DFT results

With B2GP-PLYP-D3(BJ)//ωB97X-D3(BJ), we obtain for the gas-phase dissociative electron attachment e⁻ + LaMe2 → LaMe + CH3⁻ (remark: not checked against measurements) a minimum energy thermochemically required for the reaction at 0 K of 2.55 eV.

Calculations on the gas-phase dissociative ionization e⁻ + MnCl(CO) → Mn(CO) + Cl⁺ + 2 e⁻ with CCSD(T)//ωB97X-D3(BJ) (remark: not checked against measurements; spin-contaminated; a ligand is only loosely held, with no true bond) yield a minimum energy thermochemically required for the reaction at 0 K of 16.73 eV.

Calculations on the gas-phase ion-pair formation e⁻ + Ni(NMe2) → Ni⁺ + NMe2⁻ + e⁻ with CCSD(T)//ωB97X-D3(BJ) (remark: not checked against measurements; spin-contaminated) yield a minimum energy thermochemically required for the reaction at 0 K of 9.52 eV.

With ωB97M-V//ωB97X-D3(BJ), we obtain for the TeCl⁻ + CF3 channel of dissociative attachment to Te(CF3)Cl in the gas phase (remark: not checked against measurements) a minimum energy thermochemically required for the reaction at 0 K of -0.21 eV.

Calculations on the gas-phase ion-pair formation e⁻ + Cu(NH3) → Cu⁻ + NH3⁺ + e⁻ with PBE0-D3(BJ)//ωB97X-D3(BJ) (remark: not checked against measurements) yield a minimum energy thermochemically required for the reaction at 0 K of 9.44 eV.

Calculations on the gas-phase dissociative ionization e⁻ + InMe2Ph → InMe2⁺ + Ph + 2 e⁻ with r²SCAN-D4//ωB97X-D3(BJ) (remark: not checked against measurements) yield a minimum energy thermochemically required for the reaction at 0 K of 8.76 eV.

Calculations on the gas-phase dissociative ionization e⁻ + CF2Cl → CF2 + Cl⁺ + 2 e⁻ with PBE0-D3(BJ)//ωB97X-D3(BJ) (remark: not checked against measurements) yield a minimum energy thermochemically required for the reaction at 0 K of 15.36 eV.

With r²SCAN-D4//ωB97X-D3(BJ), we obtain for the gas-phase dissociative electron attachment e⁻ + Zr(NMe2)(OH) → Zr(OH) + NMe2⁻ (remark: not checked against measurements; a ground state's spin is unsure) a minimum energy thermochemically required for the reaction at 0 K of 3.33 eV.

With B2GP-PLYP-D3(BJ)//ωB97X-D3(BJ), we obtain for the dipolar dissociation (DD) of an isolated InCl2(NSi2H6) molecule by electron impact to give InCl2⁻ and isomerized NSi2H6⁺ (remark: not checked against measurements) a minimum energy thermochemically required for the reaction at 0 K of 5.68 eV.

Calculations on the gas-phase dissociative ionization e⁻ + SnMe3(NH2) → SnMe3⁺ + NH2 + 2 e⁻ with CCSD(T)//ωB97X-D3(BJ) (remark: not checked against measurements) yield a minimum energy thermochemically required for the reaction at 0 K of 9.71 eV.

Calculations on the gas-phase dissociative electron attachment e⁻ + GaCl3(py) → GaCl2(py)⁻ (as loosely held pieces) + Cl (py: pyridine) with PBE0-D3(BJ)//ωB97X-D3(BJ) (remark: not checked against measurements) yield a minimum energy thermochemically required for the reaction at 0 K of 2.12 eV.

Calculations on dissociative electron capture by Co(CO)(NO)(PH3) in the gas phase giving Co(CO)(PH3) + NO⁻ with PBE0-D3(BJ)//ωB97X-D3(BJ) (remark: not checked against measurements; the double hybrid and the other functionals disagree) yield a minimum energy thermochemically required for the reaction at 0 K of 1.74 eV.